First-principles data

ScBiO₄ (space group Cmmm) by DFT (r2SCAN) => energy above hull 22 meV/atom, cohesive energy 5.08 eV/atom, density 6.83 g/cm³, formation energy with spin-orbit coupling -2.059 eV/atom
CuCa₂SrF₈ (space group P1̄) by DFT (r2SCAN) => energy above hull 57 meV/atom, cohesive energy 5.00 eV/atom, density 3.82 g/cm³
AuLaS₂ (space group Pnnm) by r2SCAN+rVV10 => energy above hull 59 meV/atom, cohesive energy 5.13 eV/atom, density 6.59 g/cm³, formation energy with spin-orbit coupling -1.571 eV/atom
Mo₂LuFrO₈ (space group P3̄m1) by r2SCAN+U => energy above hull 7 meV/atom, density 4.61 g/cm³, formation energy with spin-orbit coupling -2.509 eV/atom
BeHgS₂ (space group I4̄2d) by DFT (r2SCAN) => energy above hull 45 meV/atom, cohesive energy 3.23 eV/atom, density 5.92 g/cm³, formation energy with spin-orbit coupling -0.694 eV/atom
BiMgBa₂As (space group Cmc2₁) by r2SCAN+rVV10 => energy above hull 23 meV/atom, cohesive energy 3.52 eV/atom, density 5.38 g/cm³, formation energy with spin-orbit coupling -1.136 eV/atom
VAlY₂O₆ (space group P2₁/c) by r2SCAN+U => energy above hull 6 meV/atom, density 5.44 g/cm³
M'-type ytterbium orthotantalate by DFT (r2SCAN) => energy above hull 0.0 meV/atom, cohesive energy 6.92 eV/atom, density 9.73 g/cm³, formation energy with spin-orbit coupling -3.380 eV/atom